DFT results

When an iron dopant on an aluminum site in wurtzite AlN in P6₃mc is calculated with PBE0, the E(+/0) - E_VBM is 0.77 eV and the E(0/-) - E_VBM is 3.76 eV. When AlN (P63mc) is measured, the defect level above the valence band is 3 eV (polycrystal, for Fe, acceptor, (-/0) transition, photoluminescence excitation spectroscopy). We ran r2SCAN+rVV10 with HSE06 band edges on an antimony interstitial in S1 Sb2 Te2 in R3̄m (remark: further charges may be stable) and found that its E(3+/2+) - E_VBM is 0.45 eV, its E_CBM - E(3+/2+) is 0.01 eV, its E(2+/+) - E_VBM is 0.45 eV, its E_CBM - E(2+/+) is 0.00 eV, its E(+/0) - E_VBM is 0.46 eV and its E_CBM - E(+/0) is 0.00 eV. We ran r2SCAN with HSE06 band edges on an arsenic dopant on a sulfur site in P1 S4 Y1 in I4₁/acd (32g site at (0.09, 0.11, 0.0)) (remark: further charges may be stable) and found that its E(3+/+) - E_VBM is 0.29 eV, its E_CBM - E(3+/+) is 2.91 eV, its E(+/-) - E_VBM is 1.66 eV and its E_CBM - E(+/-) is 1.55 eV. When interstitial Li in DyPS4 in I41/acd (in the growth that favours it most) is calculated with r2SCAN with HSE06 band edges (remark: further charges may be stable), the defect formation energy with EF halfway between the VBM and CBM is 0.53 eV. When an Al2 As1 P1(102) slab in I4̄2d (top layer Al2 As1 P1, then Al2 As1 P1, from the bulk band edges) is calculated with r²SCAN, the electron affinity χ is 3.94 eV. We ran r²SCAN on a WFe₂ Laves phase(101̄0) slab (top layer a half-occupied layer of Fe, then 2 Fe and W₂Fe) and found that its isotropic part of the surface stress tensor (positive for tension) is 3.8 N/m. We ran r²SCAN on the (102) surface of RbLiO in Pnma (ending in Li over Rb) and found that its E − E_VBM of occupied surface states is 0.34 eV, its lowest empty surface level below the bottom of the conduction band is 1.37 eV and its isotropic part of the surface stress tensor (positive for tension) is 0.4 N/m. When an oxygen interstitial in Ag3 B1 O3 in R3̄c (in equilibrium with the host's decomposition products) is calculated with r2SCAN with HSE06 band edges (remark: further charges may be stable), the defect formation energy with EF halfway between the VBM and CBM is 1.29 eV. We ran DD-RSH-CAM on a selenium-on-antimony antisite defect in orthorhombic BiSbSe₃ in Pnma and found that its E(+/0) - E_VBM is 0.74 eV, its E_CBM - E(+/0) is 0.54 eV, its E(0/-) - E_VBM is 0.94 eV and its E_CBM - E(0/-) is 0.34 eV. When a barium interstitial in Ba1 Bi2 Mg2 in P3̄m1 (Δμ at the growth limit of lowest defect ΔHf) is calculated with r2SCAN+rVV10 with HSE06 band edges (remark: further charges may be stable), the defect formation energy with EF halfway between the VBM and CBM is 1.64 eV. When a random alloy of Nb₃Te₂Se₂ in P6₃/m is calculated with r2SCAN+rVV10, the E_mix is 23.5 meV per atom, the alloy interaction parameter is 0.165 eV per shared site, the ρ is 6.88 g/cm3 and the volume in excess of the Vegard's law prediction is 0.3 %. We ran r²SCAN on a neutral vacant hafnium site in Hf3 Si2 in P4/mbm (under Hf-rich growth conditions, 2a site at x = 0, y = 0, z = 0) and found that its formation energy before relaxation is 3.68 eV. We ran HSE06 on a S1 Zn1(112̄0) slab in P3m1 (top layer S1 Zn1, then S1 Zn1, from the bulk band edges) and found that its ionization energy is 6.76 eV. As measured, S1 Zn1 (phase not stated) has an ionisation energy of 7.5 eV. When Sn(SO₄)₂·2H₂O in P2₁/c is calculated with HSE06, the computed single-layer band gap is 5.93 eV. We ran HSE06 on the (011̄2) facet of takedaite (Ca₃(BO₃)₂) (top layer O, then Ca, from the bulk band edges) and found that its electron affinity χ is -0.07 eV. When a random alloy of Pb0.364Mg0.636S in Fm-3m is calculated with r2SCAN+rVV10, the E_mix is 90.0 meV per atom, the alloy interaction parameter is 0.778 eV per shared site, the ρ is 4.88 g/cm3 and the volume in excess of the Vegard's law prediction is 2.6 %.